DFT results

[MS-PBEl] CaLa₄Te₅ [I4/mmm], neutral lanthanum-site vacancy (VLa) (site 1 of 2), 50-atom supercell: density of states within about 0.4 eV of the Fermi level = 0.507 states/eV per atom
[PBEsol] Mg₂YAu [F4̄3m], calcium on the yttrium site (CaY), 1 in every 8 substituted: density of states within about 0.4 eV of the Fermi level = 0.533 states/eV per atom
[PBEsol] La₄HfAs₅ [I4]: density of states within about 0.4 eV of the Fermi level = 0.267 states/eV per atom
[r²SCAN] Fe3Co3PdNi9 [Pm]: density of states within about 0.4 eV of the Fermi level = 0.778 states/eV per atom, spin polarisation near the Fermi level = -66.39 %, largest spin moment on one atom = 3.131 μB
[LDA (VWN)] ZrTiAg₈ [C2/m]: density of states within about 0.4 eV of the Fermi level = 0.513 states/eV per atom
[r2SCAN+D3(BJ)+SOC] HfTiZnGa [I4̄m2]: density of states within about 0.4 eV of the Fermi level = 0.702 states/eV per atom
[HSE12s] Pt₂ZnAu [C2/c]: density of states within about 0.4 eV of the Fermi level = 0.314 states/eV per atom, highest zone-centre vibration of the computed cell = 177.2 cm⁻¹, energy of mixing from PtZn and PtAu in the Pmmn structure = -29.46 meV/atom
[r2SCAN+SOC] Hf₃Cu₆Ga₅ [C2/m]: density of states within about 0.4 eV of the Fermi level = 0.372 states/eV per atom
[PBEsol] GaAl₆P₆Sb [Cm], indium on the aluminum site (InAl) (site 4 of 6), 1 in every 18 substituted: density of states within about 0.4 eV of the Fermi level = 0.087 states/eV per atom
[PBEsol] BaSr5Mg4 [P4/mmm], neutral Sr vacancy (site 1 of 3), 40-atom cell: density of states within about 0.4 eV of the Fermi level = 1.084 states/eV per atom
[SOGGA] CaAu2Si2 [I4/mmm], neutral Ca vacancy, 25-atom cell: density of states within about 0.4 eV of the Fermi level = 0.355 states/eV per atom
[PBEsol] Zr₃Ta₅C₈ [Cm], neutral tantalum-site vacancy (VTa) (site 2 of 5), 48-atom supercell: density of states within about 0.4 eV of the Fermi level = 0.260 states/eV per atom
[vdW-DF3-opt1] Zr₂AuAg [P4mm], neutral carbon interstitial (Cᵢ), 32-atom supercell: density of states within about 0.4 eV of the Fermi level = 0.594 states/eV per atom
[r2SCAN+D3(BJ)] BiGaSnTe [R3m], neutral bismuth on the gallium site (BiGa), 28-atom supercell: density of states within about 0.4 eV of the Fermi level = 0.071 states/eV per atom
[r2SCAN+SOC] Sc₆Ag₅Bi [Immm]: density of states within about 0.4 eV of the Fermi level = 0.883 states/eV per atom
[TASK] Ca₂Pt₃InAl₄ [P4̄m2], neutral indium self-interstitial (Inᵢ), 30-atom supercell: density of states within about 0.4 eV of the Fermi level = 0.370 states/eV per atom
[PBEsol] Ta5Nb5W2 [C2/m], V substituting for Ta (next to 6 Nb, 6 Ta and 2 W), 1 in 15: density of states within about 0.4 eV of the Fermi level = 1.117 states/eV per atom
[r²SCAN] TiAl₃ [I4/mmm], magnesium on the titanium site (MgTi) (site 1 of 2), 12.5% Mg doping: density of states within about 0.4 eV of the Fermi level = 0.362 states/eV per atom
[HSE06] Nb₃WMn₈ [P3m1], neutral manganese-site vacancy (VMn) (site 3 of 4), 36-atom supercell: density of states within about 0.4 eV of the Fermi level = 0.794 states/eV per atom
[PBEsol] LaYGaAl [F-43m], neutral Al vacancy, 32-atom cell: density of states within about 0.4 eV of the Fermi level = 0.608 states/eV per atom
[r²SCAN] Nb₃V₈Al [P3m1], tantalum on the vanadium site (Ta_V) (site 2 of 4), 1 in every 24 substituted: density of states within about 0.4 eV of the Fermi level = 1.073 states/eV per atom
[vdW-DF-cx] CoPd [P3m1], lithium on the palladium site (LiPd) (site 3 of 6), 16.7% Li doping: density of states within about 0.4 eV of the Fermi level = 0.968 states/eV per atom, spin polarisation near the Fermi level = -51.79 %, net spin moment of the cell = 11.39 μB, largest spin moment on one atom = 1.777 μB
[PBEsol] InNiO₃ [Pnma] (remark: doubtful: two programs disagree under PBEsol): density of states within about 0.4 eV of the Fermi level = 0.325 states/eV per atom
[r2SCAN+SOC] HfB2 [P-3m1], Sn substituting for Hf, 1 in 18: density of states within about 0.4 eV of the Fermi level = 0.110 states/eV per atom
[r2SCAN+SOC] SrAu2In [P63/mmc], neutral In-on-Au antisite, 32-atom cell: density of states within about 0.4 eV of the Fermi level = 0.431 states/eV per atom
[LDA] BaPdN [P4₂/mmc], neutral hydrogen interstitial (Hᵢ), 24-atom supercell: density of states within about 0.4 eV of the Fermi level = 0.447 states/eV per atom
[LDA] Pt₅Se₈Te₂ [P3m1], phosphorus on the selenium site (PSe) (site 2 of 8), 1 in every 32 substituted: density of states within about 0.4 eV of the Fermi level = 0.321 states/eV per atom
[r2SCAN+SOC] TiPt8 [I4/mmm], Lu substituting for Pt (next to 10 Pt and 2 Ti), 1 in 24: density of states within about 0.4 eV of the Fermi level = 0.700 states/eV per atom
[HSE06] ScV₄Al₈ [I4/mmm], neutral aluminum-site vacancy (v_Al) (12-fold site), 26-atom supercell: density of states within about 0.4 eV of the Fermi level = 0.436 states/eV per atom
[mBEEF] TiFe₇ [Im3̄m], neutral iron-site vacancy (VFe) (next to 6 Fe and 2 Ti), 32-atom supercell (remark: doubtful): density of states within about 0.4 eV of the Fermi level = 0.761 states/eV per atom, spin polarisation near the Fermi level = -48.45 %, net spin moment of the cell = 60.69 μB, largest spin moment on one atom = 2.744 μB
[optPBE-vdW] Sc₃Pd₂Ge₄ [C2/m]: density of states within about 0.4 eV of the Fermi level = 0.420 states/eV per atom
[r²SCAN] WAs₂ [C2/m]: density of states within about 0.4 eV of the Fermi level = 0.377 states/eV per atom